Simulation summary

Mg at the Σ13 (320)[001] symmetric tilt grain boundary in fcc Cu, one solute atom per 0.69 nm²; PBEsol (remark: only its sign in r2SCAN was checked against measurements); ΔW_sep per solute atom (Rice-Wang), as-cleaved solute site, negative for embrittlement: -0.22 eV
Ta at the Σ11 (332) symmetric tilt grain boundary about [1-10] in bcc Mo, one solute atom per 0.93 nm²; r2SCAN (remark: only its sign was checked against measurements); ΔW_sep per solute atom (Rice-Wang), as-cleaved solute site, negative for embrittlement: 0.29 eV; change in work of separation per unit area (solute left in its as-cleaved position): 0.05 J m⁻²
Al impurity at the Σ7 (21-30)[0001] symmetric tilt grain boundary in hexagonal close-packed Ru, one solute atom per 0.61 nm²; RPBE (remark: only its sign in r2SCAN was checked against measurements; the host has moments that may be an artifact); ΔW_sep per solute atom (Rice-Wang), as-cleaved solute site, negative for embrittlement: -0.26 eV